Calculated properties

compound	system	method	remark	imaginary vibrational frequency of F in the fixed host, lowest of three modes [cm^-1]	frequency of the second-lowest of the three fluorine vibrational modes with the host held fixed [cm^-1]	vibrational frequency ν_max of F (highest of 3 modes, fixed host) [cm^-1]
additional F atom in a-W2C	in one cell, at the highest saddle of the easiest endless path, with nearby atoms W 2.13, W 2.18, W 2.24, C 2.26, C 2.40, W 2.48, W 2.65, W 2.72 Å away	r²SCAN	a learned potential made the glass	144	299	450